r²SCAN run on rubidium iron gallium oxide (Rb3Fe2GaO6) (P21) finished: formation energy = -1.9 eV atom⁻¹
r2SCAN+U+rVV10 run on bismuth titanium oxide (BiTiO3) (P-1) finished: formation energy = -2.4 eV atom⁻¹
r2SCAN+rVV10 run on GeTeSe4 (Cmcm) finished: formation energy = 0.0 eV atom⁻¹
r2SCAN+D4 run on GeAs4Te7 (P-3m1) finished: formation energy = 0.0 eV atom⁻¹
r²SCAN run on Ba2Cu2Se3 (R-3m) finished: formation energy = -1.3 eV atom⁻¹
r²SCAN run on zirconium manganese germanide (Zr2Mn3Ge) (P63/mmc) finished: formation energy = -0.4 eV atom⁻¹
r²SCAN run on intermetallic SrCoPd (P21/m) finished: formation energy = -0.4 eV atom⁻¹
r2SCAN+rVV10 run on BiOS (P-1) finished: formation energy = -1.0 eV atom⁻¹
r²SCAN run on CsTe3I (C2) finished: formation energy = -0.7 eV atom⁻¹
r2SCAN+rVV10 run on Mg4HgO5 (P63/mmc) finished: formation energy = -2.5 eV atom⁻¹
r²SCAN run on Mo2SiO5 (I41/amd) finished: formation energy = -2.2 eV atom⁻¹
r²SCAN run on gallium germanide (Ga5Ge3) (P-1) finished: formation energy = 0.0 eV atom⁻¹